Calculations on the Ca–F complex (Ca_Ga–F_i) in GaN (gallium nitride) (charge -2, Cs symmetry, local vibrational mode: the 6th highest of 8 found about its light atoms, in a phonon gap) with DFT-r2SCAN (remark: its lab check passed, but had no case like this; further local modes may be missing) yield an isotopic shift in harmonic frequency on replacing ¹⁴N with ¹⁵N at a site 2.40 Å from the defect's F of -4.5 cm-1.